| compound | space group | case | method | remark | highest zone-center phonon [cm-1] |
|---|---|---|---|---|---|
| AgCuIn₂ | Pmm2, orthorhombic | - | MACE-MPA-0 (machine-learned potential) | without LO-TO splitting | 167 |
| Ruddlesden-Popper barium orthostannate | - | - | DFT (PBEsol) | without LO-TO splitting | 605 |
| TiSiC₂ | P4̄m2, tetragonal | - | DFT (PBE) | without LO-TO splitting | 752 |
| YGaN₂ | P3m1, trigonal | - | PET-OMat-S (machine-learned potential) | without LO-TO splitting | 602 |
| diplatinum silicide (Pt₂Si) | I4/mmm, tetragonal | [100], [001] shear strain component = +2.25% | DFT (r2SCAN) | without LO-TO splitting | 343 |
| half-Heusler LuPtSb | F4̄3m, cubic | - | PET-OMat-S (machine-learned potential) | without LO-TO splitting | 140 |
| ordered Ta₀.₅Nb₀.₅C | P4/mmm, tetragonal | - | PET-MAD-S 1.6 (machine-learned potential) | without LO-TO splitting | 515 |
| TaCoNiAl | P4mm | - | DFT (PBEsol) | without LO-TO splitting | 339 |